Task: estimate the HSE06 + Boltzmann transport with a constant mean free path result for TaNiB2 (space group Pnma) (r2SCAN-relaxed structure, b < a < c) (remark: the same calculation in r2SCAN missed its lab check; so anisotropic that a polycrystal's value can lie far from the mean).
Answer: 295 K Hall concentration (unsigned, from the mean Hall coefficient) 0.878 ×10²² cm⁻³ and Hall mobility at 295 K divided by the mean free path in nm 3.29 cm²/(V s)

Task: estimate the HSE06 (relaxed in HSE06) result for amorphous indium gallium oxide (2:1 In:Ga) with one O replaced by N (oxygen position formerly bound to four indium atoms at 2.12, 2.15, 2.24 and 2.26 Å, Fermi level at the bottom of the conduction band, relative to half a molecule each of N2 and O2) (remark: a learned potential made the glass; not checked against measurements, and a related check on crystals missed; one site in one model).
Answer: energy required to form the defect in charge state +1 4.56 eV, energy required to form the defect in charge state 0 4.42 eV and energy required to form the defect in charge state -1 3.79 eV

Q: What does r2SCAN+rVV10 give for O replacing one Se atom in isolated 1L pentagonal PdSe2 (remark: not checked against measurements)?
A: The formation energy of the neutral defect relative to gas-phase O2 and solid Se is 0.02 eV.

Q: What does DFT-PBEsol give for diffusion of the Sc self-interstitial along the coincidence interface of Al3Sc(111) with Ti-terminated TiN(111) (domain-matched at 1:4 surface unit cells, 0° twist, TiN carrying strains of -3.4% and -3.4%) (remark: the same calculation in r2SCAN missed its lab check; an idealized interface; the defect's lowest form includes an antisite, and might come apart)?
A: The energy change on moving the defect from bulk Al3Sc to the boundary (negative if energetically favourable) is -0.46 eV.

Q: What does scalar-relativistic MP2 give for a free pair of neutral barium and osmium atoms (vs. Ecm, classical scattering on the repulsive part of V(r), lowest state found) (remark: not checked against measurements; far from CCSD(T), as second order isn't enough)?
A: The diffusion cross section at 100 eV is 5.56 Å².

Task: estimate the r2SCAN-D4//ωB97X-D3(BJ) result for the gas-phase dissociation MgH(iPr) → Mg(iPr) + H (remark: not checked against measurements).
Answer: bond dissociation energy at 0 K 2.74 eV

Task: estimate the PBEsol ΔSCF on HSE06 geometries result for a Si atom (bonded to 4 Si at 2.32 to 2.39 Å; 2.5 Å from the defect's centre; 1.4 Å into the Si from the interface) at an O vacancy with added H (charge 0; spin moment 1 μB; 1.1 Å into the Si from the interface) in a stack of SiO2 on Si(001) (model 2) (remark: atoms' shifts narrowly missed their lab check; one small model of the interface; the mean of any spin-split line; the passivant doesn't stay bonded at the defect; the frozen core made Si's shifts 12% too large in test molecules).
Answer: Si 2p XPS chemical shift from the mean binding energy inside the defect-free silicon -0.21 eV

Q: What does optB88-vdW//PBE0-D3(BJ) give for the gas-phase reaction cyclo[C(CH3)(SiH3)CHCHCHCH] → cyclo[CH(CH3)CHCHCHCH] + SiH2 (remark: not checked against measurements)?
A: The ΔrH(298 K) is 240.8 kJ/mol.

Q: What does DFT-r2SCAN give for an O atom (bonded to 1 In and 2 Ga; 3.10 Å from the defect) at an O vacancy (charge 0; the missing O was bonded to 2 Ga and 1 Zn; nearest metals Zn at 1.6 Å, Ga at 1.8 Å, Ga at 1.8 Å, Zn at 3.2 Å and In at 3.4 Å) in a-InGaZnO4 model prepared by cooling at 270 K/ps (remark: such values missed their lab check; a learned potential made the glass)?
A: The nuclear quadrupole coupling constant C_Q of ¹⁷O is 5.76 MHz and the quadrupolar asymmetry is 0.17.

Task: estimate the DFT-HSE06 result for the point defect Ni_{i} in wurtzite gallium mononitride (charge-state-specific ground-state geometry) (remark: not checked against measurements).
Answer: thermodynamic transition level ε(+1/0) relative to the valence band maximum at a hydrostatic volumetric strain of -1.5% 2.415 eV, thermodynamic transition level ε(+1/0) relative to the valence band maximum at a hydrostatic volumetric strain of +1.5% 2.347 eV, defect level E(+1/0) − Ev, (001) biaxial strain of -2% 2.397 eV, defect level E(+1/0) − Ev, (001) biaxial strain of +2% 2.201 eV, (+1/0) charge transition level above the VBM at -1% strain under uniaxial stress along [100], most favorable defect orientation 2.346 eV and (+1/0) charge transition level above the VBM at +1% strain under uniaxial stress along [100], most favorable defect orientation 2.338 eV

Q: What does PBEsol + Landauer transport give for the Σ21 (541)[-111] symmetric tilt grain boundary in bcc Nb (remark: the same calculation in r2SCAN missed its lab check)?
A: The Sharvin-corrected specific resistance is 0.503 fΩ m², the average electron reflection coefficient is 48.7 % and the specific Landauer conductance (per unit area) is 0.9692 ×10¹⁵ S/m².

Task: estimate the r2SCAN-D4//ωB97X-D3(BJ) result for dissociative attachment (e + CCl → C⁻ + Cl, gas phase) (remark: not checked against measurements).
Answer: thermochemical threshold Eth(0 K) 2.82 eV

Q: What does ωB97M-V//ωB97X-D3(BJ) give for the gas-phase dissociative electron attachment e⁻ + RuO2I → RuOI + O⁻ (remark: not checked against measurements; unsure, as CCSD(T) disagrees; a ground state's spin is unsure)?
A: The thermochemical threshold Eth(0 K) is 3.18 eV.

Task: estimate the DFT-r2SCAN result for the Ti_{Hf}-C_{O} complex in ferroelectric orthorhombic hafnium dioxide (charge-state-specific ground-state geometry) (remark: its two charges lie on unlike sites or axes; not checked against measurements).
Answer: transition level (2−/2+) above Ev 2.46 eV, pressure coefficient of the (+2/-2) transition level relative to the valence band maximum 7 meV/GPa and pressure dependence of the (+2/-2) level depth below EC, d(EC − ET)/dP 4 meV/GPa

Task: estimate the ωB97M-V//ωB97X-D3(BJ) result for bond scission in a free ZrF3(NH2) molecule to form ZrF3 and NH2 (remark: not checked against measurements).
Answer: bond dissociation energy at 0 K 4.36 eV

Task: estimate the r2SCAN-D4/SMD//B3LYP-D4 result for the oxidation of the Ge–H bond in the germanium cluster model GeH(GeH3)2-H by ClO⁻ in water (+3 explicit H2O, 1 M etchant, 1-step oxidation) (remark: this method missed its lab check; B3LYP-D4 and ωB97M-V disagree, so the saddle may be misplaced; ωB97M-V's barriers for Ge and SiGe are far above those from measured etch rates).
Answer: Gibbs free energy barrier at 25 °C (largest rise from the reactants or any preceding minimum) 75.6 kJ/mol and log10 of the per-bond transition state theory rate in s⁻¹ at 25 °C in 1 M etchant -0.5

Task: estimate the B2GP-PLYP-D3(BJ)//ωB97X-D3(BJ) result for the gas-phase dissociation TaCl4(NHtBu) → TaCl3(NHtBu) + Cl (remark: not checked against measurements).
Answer: bond dissociation energy at 0 K 3.83 eV

Task: estimate the DFT-PBEsol result for diffusion of Ag-site Ru via Ag vacancies in face-centered cubic metallic silver (path: the lowest for long-range travel) (remark: a rival form or path lies close; this method missed its lab check).
Answer: migration volume ΔVm = ∂Em/∂P 3.6 Å3, dE_m/dε for in-plane biaxial strain, (111) plane (ε > 0 in tension, min. over orientations) -32 meV/%, biaxial strain sensitivity of the activation energy for migration, (111) plane, tension positive, signed maximum over orientations -27 meV/%, min. dE_m/dε over orientations (uniaxial stress ∥ [100], tensile ε > 0) -78 meV/% and largest (most positive) strain coefficient of the migration energy among orientations, under uniaxial tension along [100] 33 meV/%

Q: What does DFT-PBEsol give for a free-standing (100) slab, 1.18 nm thick, of platinum (space group Fm-3m) (6 monolayers)?
A: The relaxed d_1,2 (top layer = 1) is 1.905 Å, the relaxed d_2,3 (top layer = 1) is 1.949 Å and the relaxed d_3,4 (top layer = 1) is 1.958 Å.

Task: estimate the RPBE//r2SCAN+rVV10 result for the reaction Sb (second layer) + Ge (top layer) → Sb (top layer) + Ge (second layer) (direct exchange between the top two layers; the two bonded atoms swap places directly, with no adatom or vacancy to help) on clean (001) surface of germanium with 2×1 periodicity (2.56 nm² simulation cell) (remark: not checked against measurements; a bare dimer is flat rather than buckled in some state; the reference surface relaxed to a lower form).
Answer: barrier height 0.79 eV, backward reaction barrier 1.30 eV and overall activation energy, largest rise from any state to a later one 1.01 eV

Task: estimate the r2SCAN+rVV10 result for the band of the rock of CH3 bonded to Si (mixed with the motion of the slab's own bonds; 16 modes per cell) on α-cristobalite SiO2(101) with 4.9 Si-CH3 per nm² (slab model with a cell area of 1.6 nm²) (remark: not checked against measurements; less sure, as it couples to atoms that were held).
Answer: out-of-plane IR intensity per cell 170 km/mol

Task: estimate the PBE0-D3(BJ) result for gaseous Pt(MeCp)(CH3)3.
Answer: magnitude of the electric dipole moment, μ 1.99 D, HOMO eigenvalue -6.24 eV, calculated E_LUMO − E_HOMO 6.00 eV, E_ZPE 583.8 kJ/mol and standard molar entropy S°_m(298 K) 480 J/(mol K)

Q: What does RPBE//rev-vdW-DF2 give for the CHCHCCH/Mo(110) adsorption system (remark: the same calculation in rev-vdW-DF2 missed its lab check)?
A: The E_f (vs. CH4(g), H2(g)) is 3.81 eV.

Task: estimate the transition-state theory on r2SCAN+rVV10 result for the reaction SiH3* + H* → SiH2* + H2(g) (elimination from an adsorbed fragment; the group's H leaves with the other site's H) at the two atoms of one dimer (Ge-SiH3 and Ge-H) on otherwise H-covered Ge(001) with a (2×1) reconstruction (2.56 nm² simulation cell) (remark: not checked against measurements; a spin crossing wasn't calculated).
Answer: base-10 logarithm of the barrier-crossing rate constant in s⁻¹ at 300 °C -5.2, base-10 logarithm of the barrier-crossing rate constant in s⁻¹ at 400 °C -2.1 and base-10 logarithm of the barrier-crossing rate constant in s⁻¹ at 500 °C 0.2